First-principles data

* NaCd2InBr6 (space group R3): HSE formation energy from the elements -1.09 eV atom⁻¹
* MgHgS2 (space group I4_1/amd): HSE (remark: doubtful: it includes the strain energy of another functional's geometry) formation energy from the elements -0.74 eV atom⁻¹
* Rh2Sb (space group Fm-3m): OFR2 formation energy from the elements -0.30 eV atom⁻¹
* KGaGeS4 (space group I-4): vdW-DF2 formation energy from the elements -0.86 eV atom⁻¹
* HfNb3Ta4Ge4 (space group Amm2): GGA-PBEsol formation energy from the elements -0.44 eV atom⁻¹
* Ba6Sr2CaZn3 (space group Cmm2): GGA-PBEsol (remark: doubtful: it relaxed to a cell whose proportions differ from the given one's by over 8%) formation energy from the elements -0.06 eV atom⁻¹
* LaSbS2F2 (space group Pmn2_1): HSE06+D3(BJ) formation energy from the elements -2.34 eV atom⁻¹
* barium metaplumbate (space group R-3): DFT-LDA formation energy from the elements -2.01 eV atom⁻¹
* Ba2SrH3O3Br3 (space group R3): GGA-PBEsol formation energy from the elements -2.10 eV atom⁻¹
* WPtNi2 (space group I-4m2): RPA@r2SCAN formation energy from the elements -0.18 eV atom⁻¹
* Ba2Rh2Si3Ge3 (space group C2): MACE-MPA-0 (machine-learned potential) formation energy from the elements -0.55 eV atom⁻¹
* CsRbHgF6 (space group P3m1): PET-MAD-S 1.6 (machine-learned potential) formation energy from the elements -2.00 eV atom⁻¹
* Mg3ZnSeTe3 (space group R3m): SCAN+rVV10 (remark: doubtful: it includes the strain energy of another functional's geometry) formation energy from the elements -0.93 eV atom⁻¹
* Cu2AlInSe4 (space group I-4): PET-OMAD-S (machine-learned potential) formation energy from the elements -0.50 eV atom⁻¹
* K3In2Br5 (space group I4/mmm): HSE formation energy from the elements -1.46 eV atom⁻¹
* CsSnCl3 (space group I4/mcm): rSCAN (remark: doubtful: it includes the strain energy of another functional's geometry) formation energy from the elements -1.60 eV atom⁻¹
* titanite-type CaGe2O5 (space group C2/c): MACE-MPA-0+D3(BJ) (machine-learned potential) formation energy from the elements -2.34 eV atom⁻¹
* NiAuSn (space group I4/mmm): HSE formation energy from the elements -0.09 eV atom⁻¹
* K4SiGeAs4 (space group I222): rev-vdW-DF2 formation energy from the elements -0.43 eV atom⁻¹
* ScMn2Si2 (space group I4/mmm): RPA@PBEsol (remark: doubtful: it includes the strain energy of another functional's geometry) formation energy from the elements -0.55 eV atom⁻¹
* SbGa3P3As (space group R3m): HSE formation energy from the elements -0.20 eV atom⁻¹
* Ta2Ti2GeSi (space group P4mm): SCAN (remark: doubtful: it includes the strain energy of another functional's geometry) formation energy from the elements -0.51 eV atom⁻¹
* InGa3N4 (space group R3m): PBEsol+D3(BJ) (remark: doubtful: it includes the strain energy of another functional's geometry) formation energy from the elements -0.48 eV atom⁻¹
* CaPN (space group P21/m): HSE formation energy from the elements -0.86 eV atom⁻¹